[HSE03] CrMn₃Te₈ (space group R-3m, no. 166), isolated sheet, layer count 1 (remark: doubtful: this k-mesh is coarse for a metal): vacuum work function = 5.0 eV